Computed values

| formula | symmetry | system | theory | remark | result |
|---|---|---|---|---|---|
| hexagonal ScIr6Si4 | P-6m2 | neutral Ir vacancy defect (Vac(Ir)) (4-fold site), supercell of 33 atoms | HSEsol | - | density of states within about 0.4 eV of the Fermi level 0.223 states/eV per atom |
| monoclinic Ge3SSeTe | Cm | - | GGA-PBEsol | - | lattice constant a 7.046 Å; lattice constant b 3.958 Å; lattice constant c 9.616 Å; density 5.655 g/cm³; mean distance to the nearest neighbour 2.618 Å; β of the conventional cell 90.95 ° |
| PdNiGe | P4/nmm | Ga substituting for Ni, 25% Ga | DFT-LDA | - | density of states within about 0.4 eV of the Fermi level 0.541 states/eV per atom |
| Mn4Ir3PtSn4 | P-43m | - | optB88-vdW | not the ground state | magnetic moment 1.15 μB/atom |
| orthorhombic Ti4Pd2Si3Ge | Amm2 | - | r²SCAN | - | volume 15.0 Å³/atom |
| orthorhombic CaAg2TeSe4 | Imma | neutral Ag vacancy defect (Vac(Ag)) (site 2 of 2), supercell of 32 atoms | r2SCAN+D3(BJ)-ATM | - | density of states within about 0.4 eV of the Fermi level 0.479 states/eV per atom |
| tetragonal In2GaAs2Sb | I-4m2 | (100) slab, film 8.6 angstroms in thickness | GGA-PBEsol | - | ionization potential 4.59 eV |
| SiSn | I213 | (001) surface, 14.3 Å film, hydrogen-capped | r²SCAN | - | density of states within about 0.2 eV of the Fermi level 0.156 states/eV per atom; surface energy relative to the bulk and H2 molecules 0.006 J/m² |
| tetragonal SrMgPdSi2 | I-4m2 | (100) slab, film 8.5 angstroms in thickness | DFT-LDA | doubtful: it includes the strain energy of another functional's geometry | surface energy 1.27 J/m2 |
| tetragonal FeCo2Pt | I-4m2 | - | HISS | - | theoretical band gap 0.00 eV |
| hexagonal NbPtGe | P-6m2 | - | HSE | doubtful: it includes the strain energy of another functional's geometry | formation energy -0.60 eV/atom |
| hexagonal Zr3Ir2PdAl3 | P-62m | (10-10) slab, film 12.3 angstroms in thickness | HISS | doubtful: it includes the strain energy of another functional's geometry | surface energy 2.42 J/m2 |